With ωB97M-V//r2SCAN+rVV10 with a CCSD(T) cluster correction, we obtain for the ligand transfer F* + Si(CH3)3(NMe2) → NMe2* + SiF(CH3)3, which hands NMe2 to a top Si atom (originally bonded to 3 N and 1 F) on β-Si3N4(0001) slab whose surface carries 6.0 F atoms and 6.0 NH species per nm² (simulation cell with a 1.50 nm² cross-section parallel to the surface) (remark: not checked against measurements) a ΔE_ads before reaction (negative if bound) of -0.56 eV, an overall reaction energy, separated reactants to separated products of -0.17 eV, a ΔE from separated reactants to adsorbed products, prior to desorption of -0.72 eV and a desorption energy of the volatile product of 0.55 eV.